reaction cyclo[CH(SiCl2)CHCHCHCH]* → cyclo[CH(SiCl)CHCHCHCH]* + Cl* on Si-terminated NiSi2(111)
functional: harmonic transition-state theory on r2SCAN+rVV10//rev-vdW-DF2
remark: the same calculation in rev-vdW-DF2 missed its lab check on barriers
log10(k_f/s⁻¹) at 200 °C: 2.4
log10(k_f/s⁻¹) at 300 °C: 4.2
log10(k_f/s⁻¹) at 400 °C: 5.5
common logarithm of the rate constant of the back reaction in s⁻¹ per site, at 300 °C and unit coverages: 5.2

an extra N atom in amorphous TaN, mean over cells, most stable site half filled in equilibrium with ideal N2 gas
functional: r2SCAN
remark: not checked against measurements; the glass itself settled at a site, which makes this unsure; a most stable site has a host atom moved to another place, and a lower one may have been missed; a learned potential made the glass
lg(p_gas/bar) at 25 °C: -53.8
lg(p_gas/bar) at 100 °C: -41.1
lg(p_gas/bar) at 400 °C: -18.7

gas-phase silylation MoH2Cp2 + SiH2Cl2 → MoH(SiHCl2)Cp2 + H2
functional: PBE0-D3(BJ)//ωB97X-D3(BJ)
remark: not checked against measurements
ΔH‡ (298 K, singlet path, vs. separated reactants): 148.6 kJ/mol

β-Ga2O3 (C2/m), Si on Ga's site next to interstitial H, charge 0, at a 4-fold site of Ga, C1 symmetry, local vibrational mode: the 2nd highest of 5
functional: HSE06 at r2SCAN's lattice
harmonic frequency ω: 1623 cm^-1